1. Si3Bi4 in P-43m: HSE06+D3(BJ) computed energy gap 0.40 eV
2. Ti2TaV3C4 in P-3m1, at 12 GPa: HSE06 average volume per atom 10.9 A^3/atom